vdW-DF-C09 run on orthorhombic GaAl₂PN₄ (space group Pmm2), in the unit cell of GaAl₂BN₄ finished: calculated bandgap energy = 0.00 eV
WC run on cubic Na₃SbS₄ (sodium thioantimonate) (space group I4̄3m), uniaxial strain ∥ [111]: +2%, transverse dimensions constant finished: calculated bandgap energy = 1.82 eV
HSE06@PBE run on orthorhombic GaCl₂ (gallium dichloride) (space group Pnna) finished: calculated bandgap energy = 4.58 eV
PBEsol+SOC run on Pt₃Te₂, two-dimensional crystal finished: calculated bandgap energy = 0.00 eV
HSE06 run on tetragonal CaSn₂ZnS₄ (space group P4mm), at 2 GPa finished: calculated bandgap energy = 0.00 eV
revPBE run on tetragonal perovskite lead titanate, uniaxially strained by +1.5% along [110] finished: calculated bandgap energy = 2.08 eV
PBEsol run on cubic ZnFe₂Se₄ (space group Fd3̄m), without spin polarization finished: calculated bandgap energy = 0.00 eV
HSE06@PBE run on rhombohedral GeSi₂N₄ (space group R3m) finished: calculated bandgap energy = 3.96 eV
PBEsol run on rhombohedral TaWC₂ (space group R3̄m), biaxial ε∥ = -3%, (101̄0) plane finished: calculated bandgap energy = 0.00 eV
PBEsol run on orthorhombic Sn₂CSi₅ (space group Cmm2), at 3 GPa finished: calculated bandgap energy = 0.00 eV
HSE06@PBE run on alpha-cristobalite germanium dioxide (space group P4₁2₁2) finished: calculated bandgap energy = 5.09 eV; vs experiment: GeO2 (rutile, P42/mnm): band gap 4.68 eV
PBE run on Cu3Sc2AlO6 (space group C2/m) finished: calculated bandgap energy = 2.18 eV
LDA run on SiGe5 (space group I-4m2), at 3 GPa finished: calculated bandgap energy = 0.40 eV
PBE run on orthorhombic ordered W₀.₂₅Mo₀.₇₅C (space group Pmm2), biaxial ε∥ = +1.6%, (001) plane finished: calculated bandgap energy = 0.00 eV
PBE run on monoclinic Zn₃STe₂ (space group Cm), biaxial ε∥ = -1.5%, (010) plane finished: calculated bandgap energy = 0.63 eV
PBE run on hexagonal WC₂ (space group P6₃/mmc), in the unit cell of WB₂ finished: calculated bandgap energy = 0.00 eV
HSE06@PBE run on tetragonal Pb₃HfSn₂O₉ (space group P4/mmm), at 2.5 GPa finished: calculated bandgap energy = 3.30 eV
HSE06 run on tetragonal ScTiTaO₆ (space group P4₂nm) finished: calculated bandgap energy = 3.77 eV
PBEsol run on Fe2Pt3CoNi2 (space group Pmm2) finished: calculated bandgap energy = 0.00 eV
PBE run on orthorhombic MgSnO₂ (space group Pmc2₁) finished: calculated bandgap energy = 1.15 eV
GW (G0W0 from PBE) run on InGaS2 (space group R3m) finished: calculated bandgap energy = 1.86 eV
optB86b-vdW run on tetragonal perovskite barium titanate, uniaxially strained by +1% along [100] finished: calculated bandgap energy = 1.82 eV; vs experiment: BaTiO3 (P4mm): band gap 3.3 eV (n-type)
HSE06@PBE run on NaCO2 (space group P21/c) finished: calculated bandgap energy = 5.23 eV
mBJ run on orthorhombic SnCSi₂O₈ (space group Imm2) finished: calculated bandgap energy = 3.87 eV